1. CaCuScTe3 [P21/m, no. 11]: HSE06 calculated band gap 0.9 eV
2. Rb3Sc2NpTe6 [C2/m, no. 12]: r²SCAN+rVV10 effective mass of electrons along the crystallographic b axis 0.60 mₑ, electron effective mass in a direction tilted 3 degrees from the a axis 0.63 mₑ, electron effective mass at 3° from the normal to the ab plane 1.1 mₑ
3. Sc2Pt3Ge2 [Pbam, no. 55]: r2SCAN ΔE_f -1.1 eV per atom
4. Zr4BiSbP2 [P-6m2]: r2SCAN density of states at the Fermi level with spin-orbit coupling 0.24 per eV per atom